Calculated properties

1. SrCa2P2 (P-3m1), (0001) surface: DFT (r2SCAN) surface energy γ 0.56 J m-2
2. Cu2CdSnTeSe3 (No. 8): hybrid DFT (HSE06) theoretical electronic band gap 0.60 eV
3. Mn2Ni5Ge (No. 123): DFT (r2SCAN) bulk modulus 177 GPa
4. ErAgSn2 (P4/mmm), neutral Sn vacancy: r2SCAN+rVV10 (remark: 4f moments left out) change in total supercell magnetisation on introducing a vacancy 0.00 μB
5. anti-Th3P4-type Gd4Sb3, species: H2: r2SCAN+rVV10 energy liberated on incorporation of H2 1.68 eV per molecule, gravimetric H2 uptake in the first step 0.20 %
6. strontium tellurate (No. 60), (010) slab: band alignment in G0W0 (on r2SCAN's bands) (remark: about 1.4 eV more on a face of like energy) G₀W₀ ionisation potential (IP) 7.53 eV, electron affinity χ of the lowest-energy surface from G_0W_0 2.09 eV
7. Ge2Te3 (No. 163): DFT (r2SCAN) mass density 4.85 g/cm³, energy above the lowest-energy combination of other phases 5 meV atom⁻¹, energy of cohesion 2.97 eV per atom
8. CaBi2Te4 (No. 166), (0001) slab: the study of adsorption in HSE06+D4 (starting from r2SCAN+rVV10's structures) CO adsorption energy (HSE06+D4) -0.10 eV
9. CuZn2GaS4 (No. 121): an optimally tuned hybrid (PBE-based) tuned amount of Fock exchange in the short range 29.4 %, Wannier spread Ω of the orbital used for tuning 2.09 Å²
10. Bi7CuSb24Se48 (Cm): hybrid DFT (HSE06) theoretical electronic band gap 0.00 eV
11. Ta4BeGe (P4/mcc): DFT (r2SCAN) magnetic moment 0.00 Bohr magnetons per atom
12. ErAl2Si2 (No. 164): DFT (r2SCAN) volume 19.6 Å^3/atom